Calculated properties

Crystal	Space group	Method	Result
Cr2Pu5S12	C2/m	r2SCAN meta-GGA	electron band mass 12.00 m₀
C12H22CdN4O14	P-1, no. 2	r²SCAN+rVV10	ΔE_f -0.74 eV atom⁻¹
Sr6In5Al intermetallic	Cmmm, no. 65	r2SCAN meta-GGA	stiffness matrix element C44 32.7 GPa; stiffness matrix element C55 32.6 GPa; stiffness matrix element C66 9.0 GPa
strontium magnesium nickel oxide (SrMg14NiO16)	Pmmm, no. 47	r²SCAN+U	electron DOS mass m_de 17 m₀; conduction-band effective DOS at 300 K 1.8e+21 cm⁻³; energy of the next same-spin conduction band above the lowest conduction band 0.18 eV; effective mass of a hole (m*_h) 0.77 m₀; hole density-of-states effective mass 5.3 m₀; hole effective density of states (Nv) at 300 K 3.1e+20 cm⁻³